DFT results

H-decorated V_Ga near the As-terminated interface of Al2O3 on In0.5Ga0.5As(001), interface 1 (Al2O3 on the upper As-terminated In0.5Ga0.5As(001) face), 5.4 Å into the In0.5Ga0.5As | r2SCAN (remark: one site in one model; the defect moves or rebonds away from this site; not checked against measurements) | hydrogen binding energy referenced to the free atom (Fermi energy at the In0.5Ga0.5As valence-band maximum, positive if favourable) 2.08 eV | binding energy relative to an isolated H atom with the Fermi level at midgap of In0.5Ga0.5As (positive = bound) 2.29 eV | H removal energy referenced to the free atom at E_F = E_v + E_g of In0.5Ga0.5As (positive if bound) 2.57 eV
bare TiN(100) surface, surface Ti atom (bonded to H and 5 N; 0.1 Å above the adsorbate-free surface's top heavy atom) beside reacted HI (split into I (on Ti) and H (on Ti)), surface concentration Γ = 0.86 nm⁻² | r²SCAN on r²SCAN+rVV10 geometries (remark: other products may be lower) | Bader effective charge of titanium in the ground state 1.89 e | Bader charge of Ti with the core hole (hole charge included) 1.50 e
bare monoclinic HfO2(001), surface O atom (bonded to 2 Hf, and to C of the adsorbate; 0.2 Å below the adsorbate-free surface's top heavy atom) beside intact adsorbed CO2, coverage 0.95 per nm² | PBEsol ΔSCF on r²SCAN+rVV10 geometries (remark: its lab check passed, but had no case like this; the surface is metastable, as it has a lower form) | BE(O 1s) relative to E_vac of the surface prior to adsorption (single-line experimental calibration) 538.11 eV | ΔE_B(O 1s) relative to the substrate line 1.92 eV
aqueous [Co(C10H8N2)(H2O)4]²⁺, octahedral, quartet, ligand bound by 2 ring N; ligand, in any protonation state: 2,2′-bipyridine | B3LYP-D4/C-PCM with no outer waters | highest vibrational wavenumber in the harmonic approximation 3832 cm-1
Mo(PF3)6 adsorbed on the silicon-terminated (112) face of tetragonal MoSi2 already covered with 2.4 chlorine atoms per square nanometer, cell cross-section 1.65 nm^2 | rev-vdW-DF2 (remark: this method missed its lab check on clean surfaces) | adsorption energy ΔE_ads (exothermic negative) -0.60 eV | change in adsorption energy relative to the clean surface (positive = weaker binding) -0.08 eV
clean Rh(111), band of the Si-H stretch of SiH bonded to three Rh (one mode per cell) at the reacting site after the step SiH2Cl* → SiH2* + Cl* (earlier: SiH2Cl2 dissociates at its bond to Cl), supercell cross-section 1.0 nm² | rev-vdW-DF2 (remark: not checked against measurements; the product may have lower forms) | IR intensity per cell with the field normal to the surface 29 km/mol
Zn/Sn co-substituted AlN in the layered hexagonal phase, kept flat, with cation-site fractions of 4.17% and 4.17%, respectively, fully relaxed, single Al44Zn2Sn2N48 SQS | r²SCAN+rVV10 | Q_Bader(Al), mean 2.53 e | Q_Bader(Zn), mean 1.16 e | Q_Bader(Sn), mean 2.20 e | Q_Bader(N), mean -2.46 e
intermediate of the gas-phase ligand exchange PtF6 + SiH3N(CH3)2 → Pt(N(CH3)2)F5 + SiH3F, triplet, whose only reacting bonds are the old Pt-F and the new Si-F | ωB97X-D3(BJ) | net unpaired spin population on the atoms from the first reactant 0.19